Computed values

formula & space group & system & experiment & functional & remark & result \\
\hline
ordered Rb$_{0.5}$Li$_{0.5}$TlO$_{2}$ & No. 160 & - & - & r2SCAN & - & magnetic moment 0.00 μB/atom \\
CaScPd$_{2}$ & No. 225 & - & - & r²SCAN+rVV10 & - & magnetic moment 0.00 μB/atom \\
magnesium sulphite (MgSO$_{3}$) & No. 148 & - & MgSO3 (phase not stated): formation enthalpy -241 kcal/mol, or -2.09 eV/atom (298 K) & HSE06+D3 & - & formation energy -1.90 eV/atom \\
HfZr & Pmma & (001) surface & - & r²SCAN+rVV10 & - & work function 3.86 eV \\
HfO2: monoclinic HfO2 with 2 N and 1 Si added, and 1 Hf and 1 O removed, structure eeaa5c & - & - & - & r2SCAN & - & energy from the start -1.04 eV \\
Na$_{2}$LiBaH$_{5}$ & No. 140 & - & - & r2SCAN & - & volume 13.9 Å³/atom \\
NiGe2 & Fm-3m & - & - & r2SCAN & - & formation energy -0.11 eV/atom \\
zinc-doped GaSb with a dopant concentration of 10^18.7 cm⁻³, annealed at 400 °C after growth at 400 °C, an anion share of 0.6 and a hydrogen partial pressure of 10^−1 bar & - & - & - & VASP (PBEsol) & an upper limit & log10 of the compensating charge per cm³ 12 \\
Cs$_{4}$LiSiO$_{4}$(1$\bar{1}$0) & No. 2 & - & - & PBE & - & work function 1.81 eV \\
10^16 cm⁻³ Na-doped SnSe from growth at 320 °C and anion share 1 & - & - & - & our DFT code (r²SCAN) & an upper limit & log10 of the compensating charge per cm³ 12 \\
Dy2GeMoO8 & I-4m2 & - & - & r2SCAN & - & density 6.29 g/cm³ \\
CrNiP & No. 62 & - & - & r2SCAN & - & volume 11.8 Å³/atom \\